First-principles data

With PBEsol, we obtain for YB12 in No. 225 an energy of formation of -0.26 eV per atom. Calculations on Sr4Zn2N2AsP in No. 6 with MACE-MPA-0+D3(BJ) (machine-learned potential) yield an energy of formation of -0.88 eV per atom. With PBEsol, we obtain for ordered CdS0.6Se0.4 in No. 8 an energy of formation of -0.59 eV per atom. With PBEsol, we obtain for Ba2BiBr in R-3m an energy of formation of -1.51 eV per atom. Calculations on ZrNiAgSi2 in No. 119 with PBEsol yield an energy of formation of -0.52 eV per atom. With TM, we obtain for cubic SrNbO3 an energy of formation of -2.95 eV per atom. With SevenNet-0 (machine-learned potential), we obtain for NiSnCl6 in No. 148 an energy of formation of -0.78 eV per atom. With vdW-DF2, we obtain for SrPbSnO4 in No. 63 (remark: doubtful: it includes the strain energy of another functional's geometry) an energy of formation of -2.03 eV per atom.